DFT results

With r2SCAN+rVV10, we obtain for the reaction HCl(g) → Cl* + H* (dissociative adsorption) at two atoms of one trimer (bare As and bare As) on clean InAs(111)B-2×2 (1.92 nm² cell) a Cl-As distance in the product between the atoms that were meant to bond of 2.79 Å and a product-state bond length of the newly formed H–As bond of 1.50 Å.